Calculated properties

When monoclinic ordered Sn0.375Ge0.625S (space group Cm, #8) (Cm order with 38% unlike pairs) is calculated with r²SCAN (remark: doubtful: it includes the strain energy of another functional's geometry), the energy relative to the Cm order with 25% unlike pairs is 0.897 meV/atom.
When WFe3Si2 (space group P4/mmm) is calculated with HSE, the calculated band gap is 0.00 eV.